DFT results

Calculations on Cu2 Ta1 Ti4 W2 (C2/m, No. 12) with EAM (force field) (remark: doubtful: it relaxed to a cell whose proportions differ from the given one's by over 8%) yield an incompressibility of 144 GPa.
With PET-OMat-S (machine-learned potential), we obtain for TiMnPdCd (Pmmm) (remark: doubtful: it relaxed to a cell whose proportions differ from the given one's by over 8%) an incompressibility of 88 GPa.
Calculations on Rh1 Ta1 (P4/mmm, No. 123) with PET-OMat-S (machine-learned potential) yield an incompressibility of 226 GPa.
Calculations on NbRh4Al (F-43m) (on the lattice of NbCo4Al) with PET-OMat-S (machine-learned potential) yield an incompressibility of 607 GPa.
Calculations on Ag1 Al1 Co1 (P3m1, No. 156) with DFT (PBEsol) yield an incompressibility of 129 GPa.
With MACE-MPA-0 (machine-learned potential), we obtain for Cd1 O3 Zn2 (P3m1, No. 156) an incompressibility of 110 GPa.
With PET-OMat-S (machine-learned potential), we obtain for Co1 Pd1 Pt2 (P4/mmm, No. 123) an incompressibility of 191 GPa.
With WC, we obtain for Ge1 Ta1 (Fm-3m, No. 225) an incompressibility of 165 GPa.